First-principles data

Crystal & System & Functional & Remark & Binding energy (positive if they attract) (N_O(+5) + Li_i(+1) → N_O–Li_i(+6)) [eV] \\
\hline
m-hafnium oxide & nitrogen–lithium complex (N_O–Li_i) & PBE0 & N_O–Li_i(+6) may not be converged; N_O(+5) may not be converged & -0.32 \\